In₂GaAl₂PAs₄ (space group Cm) by r²SCAN (remark: doubtful: it includes the strain energy of another functional's geometry) -> ΔH_mix relative to In₃Al₂PAs₄ (Cm) and Ga₃Al₂PAs₄ (Cm) 8.871 meV per atom